First-principles data

1. amorphous SiO$_2$ surface with 1.4 free OH/nm², etch step (*O)2Si(OH)2 + H2O(g) → (*O)Si(OH)3 + *OH (H2O breaking the Si-O back bond, with a neighbouring group of the surface as the proton's relay; once the site has reacted with 1 H2O), surface Si with pre-reaction bonds to O of 1.61, 1.63, 1.63 and 1.64 Å, of which the 1.63 Å one breaks, lateral cell area 1.45 nm²: RPBE//r2SCAN+rVV10 (remark: r2SCAN+rVV10 missed its lab check on barriers; a higher saddle may lie on the way; one patch of a glass that a learned potential made; one site of one small amorphous model; other bonds change too; the saddle covers only a later part of the step; the saddle covers only part of the step; the surface is metastable, as it has a lower form) reverse activation energy 1.09 eV